crystal  system  theory  remark  E$_{seg}$ (best site, relative to the matching site in bulk RuAl, negative if bound) [eV]
Al-for-Ru substitution at the Σ7 [$\bar{1}$11] (321) symmetrical tilt GB of RuAl (CsCl prototype)  1.0 solute atoms/nm²  RPBE  not checked against measurements  -0.58